First-principles data

Q: What does r²SCAN give for orthorhombic Tl<sub>2</sub>MoO<sub>4</sub> (#70)?
A: The hole mass in the heaviest direction is 7.63 mₑ, the holes' distance to the next band at their edge is 0.32 eV, the electrons' least distance to the next band, among the states near their edge is 0.15 eV and the holes' least distance to the next band, among the states near their edge is 0.00 eV.

Task: estimate the r2SCAN+rVV10 result for tetragonal CsSnICl<sub>2</sub> (#127).
Answer: hole mass in the heaviest direction 0.22 mₑ, holes' distance to the next band at their edge 1.54 eV, electrons' least distance to the next band, among the states near their edge 0.55 eV, holes' least distance to the next band, among the states near their edge 1.42 eV, distance from the electrons' edge to the other spin's 0.00 eV and distance from the holes' edge to the other spin's 0.00 eV

Task: estimate the r2SCAN+rVV10 result for Tl2MnVI6 (Fm-3m).
Answer: hole mass in the heaviest direction 3.29 mₑ, holes' distance to the next band at their edge 0.00 eV, electrons' least distance to the next band, among the states near their edge 0.94 eV and holes' least distance to the next band, among the states near their edge 0.00 eV

Q: What does r²SCAN give for PbLuCuS3 (Cmcm)?
A: The hole mass in the heaviest direction is 3.612 mₑ and the holes' distance to the next band at their edge is 0.09 eV.

Q: What does r²SCAN give for monoclinic LiMgCd<sub>3</sub>P<sub>3</sub> (#8)?
A: The hole mass in the heaviest direction is 4.36 mₑ, the holes' distance to the next band at their edge is 0.19 eV, the electrons' least distance to the next band, among the states near their edge is 1.23 eV, the holes' least distance to the next band, among the states near their edge is 0.14 eV and the mean mass of the heavier carrier is 0.34 mₑ.

Q: What does r²SCAN give for tetragonal Sr<sub>2</sub>Cu<sub>2</sub>CoO<sub>2</sub>Se<sub>2</sub> (#139) (remark: or more)?
A: The hole mass in the heaviest direction is 50 mₑ.

Q: What does r2SCAN+rVV10 give for SrCd2SbAs (P21/m)?
A: The hole mass in the heaviest direction is 0.99 mₑ, the holes' distance to the next band at their edge is 0.18 eV, the electrons' least distance to the next band, among the states near their edge is 0.18 eV, the holes' least distance to the next band, among the states near their edge is 0.12 eV, the mean mass of the heavier carrier is 0.21 mₑ and the contrast between the electrons' and the holes' directions is 9.9.

Task: estimate the r2SCAN+rVV10 result for trigonal Pb<sub>3</sub>SnS<sub>3</sub>I<sub>2</sub> (#156).
Answer: hole mass in the heaviest direction 0.52 mₑ, holes' distance to the next band at their edge 0.88 eV, electrons' least distance to the next band, among the states near their edge 0.98 eV, holes' least distance to the next band, among the states near their edge 0.66 eV and mean hole mass within the layers 0.21 mₑ

Task: estimate the r2SCAN+rVV10 result for monoclinic NbSe<sub>2</sub>Br<sub>2</sub> (#12).
Answer: hole mass in the heaviest direction 5.47 mₑ, holes' distance to the next band at their edge 1.05 eV, electrons' least distance to the next band, among the states near their edge 0.63 eV, holes' least distance to the next band, among the states near their edge 0.79 eV, electron mass in the lightest direction within the layers 0.46 mₑ and ratio of the heaviest to the lightest electron mass within the layers 14.2

Task: estimate the r2SCAN+rVV10 result for monoclinic CuGeSiP<sub>3</sub> (#9).
Answer: hole mass in the heaviest direction 1.34 mₑ, holes' distance to the next band at their edge 0.31 eV, electrons' least distance to the next band, among the states near their edge 0.42 eV, holes' least distance to the next band, among the states near their edge 0.23 eV, mean mass of the heavier carrier 0.34 mₑ and contrast between the electrons' and the holes' directions 9.7

Task: estimate the r2SCAN+rVV10 result for CrSBr (I41md).
Answer: hole mass in the heaviest direction 6.59 mₑ, holes' distance to the next band at their edge 0.14 eV, electrons' least distance to the next band, among the states near their edge 0.00 eV and holes' least distance to the next band, among the states near their edge 0.00 eV

Task: estimate the r²SCAN result for monoclinic AgO.
Answer: hole mass in the heaviest direction 2.73 mₑ, holes' distance to the next band at their edge 0.50 eV, electrons' least distance to the next band, among the states near their edge 0.65 eV, holes' least distance to the next band, among the states near their edge 0.00 eV, distance from the electrons' edge to the other spin's 0.00 eV and distance from the holes' edge to the other spin's 0.00 eV

Task: estimate the r²SCAN result for sulvanite-type Cu3TaS4 (P-43m).
Answer: hole mass in the heaviest direction 1.022 mₑ and holes' distance to the next band at their edge 0.00 eV

Task: estimate the r²SCAN result for cubic TlBa<sub>2</sub>VO<sub>6</sub> (#225).
Answer: hole mass in the heaviest direction 1.15 mₑ, holes' distance to the next band at their edge 0.27 eV, electrons' least distance to the next band, among the states near their edge 0.32 eV, holes' least distance to the next band, among the states near their edge 0.00 eV, distance from the electrons' edge to the other spin's 0.00 eV and distance from the holes' edge to the other spin's 0.00 eV

Task: estimate the r²SCAN result for TlTaS3 (Pnma).
Answer: hole mass in the heaviest direction 1.33 mₑ, holes' distance to the next band at their edge 0.23 eV, electrons' least distance to the next band, among the states near their edge 0.00 eV, holes' least distance to the next band, among the states near their edge 0.06 eV, distance from the electrons' edge to the other spin's 0.00 eV and distance from the holes' edge to the other spin's 0.00 eV

Task: estimate the r2SCAN+rVV10 result for SrCu2GeSe4 (Ama2).
Answer: hole mass in the heaviest direction 3.61 mₑ, holes' distance to the next band at their edge 0.42 eV, electrons' least distance to the next band, among the states near their edge 0.50 eV, holes' least distance to the next band, among the states near their edge 0.22 eV and greatest mass of either carrier in any direction 3.61 mₑ